Computed values

compound & space group & system & theory & remark & result \\
\hline
BaPd2Sn2 & P4/nmm & (100) face, 7.1 Å film & r²SCAN & - & mean distance to the closest neighbouring atom 2.811 Å; film thickness (nucleus to nucleus) 5.092 Å; minimum interatomic distance 2.576 Å \\
MgPb4S2Se3 & R3m & - & vdW-DF2 & doubtful: it includes the strain energy of another functional's geometry & heat of formation -0.8 eV/atom \\
VNi14Ge & P4/mmm & - & r2SCAN+rVV10 & doubtful & DOS within ~0.4 eV of E_F 0.999 states/eV per atom; electron spin polarization in an energy window around E_F -61.93 %; largest single-site spin moment (m_max) 0.909 μB \\
MnAu8Cu2 & - & (110) film, about 8 Å thick (on the ordered crystal's own axes), with Pd for the outermost Au & GGA-PBEsol & - & electron work function 4.8 eV \\